HSE predicts that H_i near Al2O3/As-terminated GaAs(001) (2.4 Å into the GaAs from interface 2, the lower As-terminated (001) face of GaAs against Al2O3, bonded to 1 As at charge +1, bonded to 1 Ga at charge -1) (remark: one site in one model; its depth differs with its charge; this method missed its lab check) has a (+1/-1) charge transition level above the VBM of GaAs of 1.08 eV, a trap depth below the GaAs conduction band edge, +1/-1 transition of 0.16 eV, a thermodynamic charge-state transition energy (+1/-1) measured from the valence band top of amorphous Al2O3 of 4.74 eV and a separation between the amorphous Al2O3 conduction-band edge and the +1/-1 trap level, E_C − E_t of 0.70 eV.